Q: What does optB88-vdW//rev-vdW-DF2 give for I2 adsorbed on Si-terminated MnP-type RhSi(011) (axes b < a < c) precovered with 8.8 Cl per nm² (1.58 nm² cell) (remark: the same calculation in rev-vdW-DF2 missed its lab check on clean surfaces; an adsorbed state may be short-lived)?
A: The adsorption energy penalty vs. the clean surface (positive = weaker binding) is 0.49 eV.

Q: What does RPBE//rev-vdW-DF2 give for HCO/Ru(10-15) with 1.8 EtCp nm⁻² preadsorbed (A = 1.69 nm²) (remark: the same calculation in rev-vdW-DF2 missed its lab check on clean surfaces; the clean surface's cell may differ in width)?
A: The adsorption energy penalty vs. the clean surface (positive = weaker binding) is 0.01 eV.

Task: estimate the r2SCAN+rVV10//rev-vdW-DF2 result for Cu(acac)2 adsorbed on Al-terminated θ-CuAl2(001) precovered with 5.5 CH3 per nm² (1.83 nm² cell, acac: acetylacetonate) (remark: the same calculation in rev-vdW-DF2 missed its lab check on clean surfaces; a bond is so stretched that an adsorbate may be little more than its pieces; the layer rearranges into a higher form than its reference, and a lower one may exist; an adsorbed state may be short-lived; the surface itself rearranges; it may split as it lands; the clean surface was searched harder than the layer).
Answer: adsorption energy penalty vs. the clean surface (positive = weaker binding) 1.02 eV

Task: estimate the rev-vdW-DF2 result for CH2/Rh(111) with 1.9 EtCp nm⁻² preadsorbed (A = 1.57 nm²) (remark: this method missed its lab check on clean surfaces; the clean surface's cell may differ in width).
Answer: adsorption energy penalty vs. the clean surface (positive = weaker binding) 0.18 eV

Task: estimate the RPBE//rev-vdW-DF2 result for adsorbed OH on Ir(111) (cyclopentadienyl precoverage 1.9 nm⁻²) (A = 1.61 nm²) (remark: the same calculation in rev-vdW-DF2 missed its lab check on clean surfaces; the layer has a lower arrangement that the search missed; the clean surface's cell may differ in width).
Answer: adsorption energy penalty vs. the clean surface (positive = weaker binding) -0.07 eV

Q: What does optB88-vdW//rev-vdW-DF2 give for Al(CH3CH(CH2)CH3)3 adsorbed on Al/Sc-terminated Al3Sc(111) precovered with 6.9 Br per nm² (2.03 nm² cell) (remark: the same calculation in rev-vdW-DF2 missed its lab check on clean surfaces; it binds differently on the clean surface)?
A: The adsorption energy penalty vs. the clean surface (positive = weaker binding) is 0.61 eV.

Task: estimate the optB88-vdW//rev-vdW-DF2 result for SiCl(ads) on Mo3Si(110) with Si termination and a precoverage of 14.8 Si/nm² (A = 1.35 nm²) (remark: the same calculation in rev-vdW-DF2 missed its lab check on clean surfaces; the layer has a lower arrangement that the search missed; the clean surface was searched harder than the layer).
Answer: adsorption energy penalty vs. the clean surface (positive = weaker binding) 0.61 eV

Task: estimate the RPBE//rev-vdW-DF2 result for SiH3SiHSiH3 adsorbed on Ru/Si-terminated CsCl-type RuSi(110) precovered with 2.1 tmm per nm² (0.97 nm² cell, tmm: trimethylenemethane) (remark: the same calculation in rev-vdW-DF2 missed its lab check on clean surfaces; the surface itself rearranges; a bond is so stretched that an adsorbate may be little more than its pieces; the layer rearranges into a higher form than its reference, and a lower one may exist; an adsorbed state may be short-lived).
Answer: adsorption energy penalty vs. the clean surface (positive = weaker binding) 0.84 eV